1. Mo7Si16AsO48 (space group P2): r²SCAN+U (remark: the magnetic order is undecided) net magnetic moment 0.0 μB per atom